Within BEEF-vdW, Ge substituting for Al (next to 6 Al, 2 Cu, 2 Ti and 2 W) in Ti2WCuAl8 [Amm2] (1 in 24) is found to have a mean density of states in a window of roughly ±0.4 eV centred on E_F of 0.453 states/eV per atom. Within HSE06 hybrid DFT, Zn2SiGeP3Sb [#1] is found to have a bulk modulus B of 76 GPa. Within DFT (PBEsol), the neutral Zn_Ge defect in Ag2ZnGeTe4 [#121] (vs. pure elements, 32 atoms/cell) is found to have a formation enthalpy of -0.3 eV. Within r2SCAN+D3(BJ), a freestanding sheet of WMo3Se4Te4 [#8] (1-layer slab) is found to have an electron band mass of 0.54 m_0. Within HSE06 hybrid DFT, Mg4ZnSTe4 [#1] is found to have a strong optical absorption onset E_onset at 10 μm⁻¹ of 3.994 eV, a reflectance (589 nm) of 17.04 %, a refractive index at 589 nm of 2.406, an extinction coefficient at 589 nm of 0.000, a refractive index at 193 nm of 2.164 and an extinction coefficient at 193 nm of 1.894. Within MACE-MPA-0 (machine-learned potential), the Rh_Si defect in zincblende SiGe (1-in-16 replacement) is found to have a substitutional energy of 0.7 eV. Within r2SCAN meta-GGA, PdIn2 [#70] is found to have a ΔH_f of -0.5 eV/atom. Ta9Ni2S6 [#189] was studied in r2SCAN+SOC, where its mean density of states in a window of roughly ±0.4 eV centred on E_F equals 0.425 states/eV per atom. The (001) surface of PuSi [Pnma] (11.2 Å film) was studied in HSE06 hybrid DFT (remark: doubtful: the result may have an error that comes from the set-up or the analysis), where its largest on-site spin moment equals 5.066 μB. Within PET-MAD-S 1.6 (machine-learned potential), Ga substituting for Al (next to 3 Al, 2 Ni and 3 Pt) in PtNi3Cu2Al4 [P3m1] (1 in 16) is found to have a substitutional energy of 0.4 eV. The neutral Va_As defect (site 1 of 2) in La8As4PSe3 [#166] (vs. pure elements, 32 atoms/cell) was studied in MACE-MPA-0 (machine-learned potential), where its formation enthalpy equals 3.6 eV. The (0001) surface of VRh3 [#194] (12.8 Å thick film) was studied in OFR2 (remark: doubtful: it includes the strain energy of another functional's geometry), where its surface energy γ equals 2.6 J m-2. CsHgFCl2 [#11] was studied in MS-B86bl (remark: doubtful: it includes the strain energy of another functional's geometry), where its ΔH_f equals -1.3 eV/atom. The (100) surface of PdGaAl [#107] (5.0 Å thick film) was studied in HSE06 hybrid DFT, where its work function equals 4.6 eV. Within DD-RSH-CAM, the neutral Li_i defect in Sc2Br2Cl [#12] (calculated in a cell of 30 atoms) (remark: doubtful: a missing or small moment may come from starting with too little spin, or none) is found to have a net spin magnetisation per cell of 0.000 μB and a largest on-site spin moment of 0.076 μB. The (100) surface of Nb4SiBi2 [#140] (10.5 Å thick film) was studied in r2SCAN meta-GGA, where its work function equals 4.3 eV. The (100) surface of LaTaGe [P4/nmm] (10.1 Å film) was studied in r2SCAN+SOC, where its work function equals 3.2 eV. Within r2SCAN meta-GGA, the Ga_Sn defect in SnGeSi2O8 [#10] (1-in-4 replacement) is found to have a substitutional energy of 0.3 eV. Within r2SCAN+SOC, the (100) surface of AuSnBi2 [#59] (3.9 Å thick film) (remark: doubtful: it includes the strain energy of another functional's geometry) is found to have a surface energy γ of 0.4 J m-2. Within DFT (PBEsol), the O_N defect (site 5 of 5) in Ga7AlN5P3 [#156] (1-in-15 replacement) is found to have a mean density of states in a window of roughly ±0.4 eV centred on E_F of 0.088 states/eV per atom. The (10-10) surface of MgYPd [P-62m] (6.4 Å film) was studied in DFT (PBEsol), where its mean density of states in a window of roughly ±0.2 eV centred on E_F equals 0.788 states/eV per atom. Within r2SCAN meta-GGA, the Hf_Ti defect in Zr3TiN [#166] (1-in-7 replacement) is found to have a substitutional energy of 0.0 eV. Within rMS-RPBEl, the Nb_Ta defect in TiTaIr2 [#123] (1-in-8 replacement) (remark: doubtful: it includes the strain energy of another functional's geometry) is found to have a substitutional energy of 0.0 eV. RuPd7 [#225] was studied in PBEsol+SOC, where its mean density of states in a window of roughly ±0.4 eV centred on E_F equals 1.582 states/eV per atom.